Simulation summary

[HSEsol] CrB-type YGe: D(E) averaged from about 0.2 eV below to about 0.2 eV above EF = 0.385 states/eV per atom, average electron speed at the Fermi level = 5.818 10⁵ m/s
[DFT-r2SCAN] Mg2NbPd3 intermetallic (space group P4/mmm), biaxially strained by +1% in the (100) plane: D(E) averaged from about 0.2 eV below to about 0.2 eV above EF = 0.396 states/eV per atom, energy relative to the unstrained structure = 2.495 meV/atom, mean in-plane stress σ∥ (positive = tensile) = 2.373 GPa
[DFT-PBEsol] Mo4Ni3 intermetallic (space group P6/mmm): wavenumber of the lowest-lying optical phonon at the Brillouin zone centre (negative if imaginary) = 75.62 1/cm
[SevenNet-0 (machine-learned potential)] Zr4InN2S (space group P-6m2): elastic stiffness coefficient c44 = 55.12 GPa, Voigt-Reuss-Hill Poisson ratio ν_VRH = 0.344, longitudinal wave speed cL in a polycrystal = 5.505 km s⁻¹, polycrystalline transverse sound velocity = 2.682 km s⁻¹, Debye temperature from elastic constants = 353.1 K